Simulation summary

| formula | method | remark | valence offset (film less substrate) [eV] | conduction offset (film less substrate) [eV] |
|---|---|---|---|---|
| tetragonal Pr<sub>2</sub>O<sub>2</sub>Te(103) with a trigonal BaMg<sub>2</sub>As<sub>2</sub>(0001) overlayer | r²SCAN+rVV10 with HSE06 band edges | 4f levels left out | 0.294 | -0.379 |
| tetragonal Ba<sub>2</sub>PbO<sub>4</sub>(001) with a SiC(100) [F-43m] overlayer | r²SCAN+rVV10 with HSE06 band edges | - | 1.45 | 1.26 |
| orthorhombic Ta<sub>3</sub>N<sub>5</sub>(001) with a tetragonal BaMoO<sub>4</sub>(101) overlayer | r²SCAN+rVV10 with HSE06 band edges | - | -2.80 | 0.491 |
| I-42d AgInS2(101) on R-3c Al2O3(01-12) | r²SCAN+rVV10 with HSE06 band edges | - | 2.69 | -4.05 |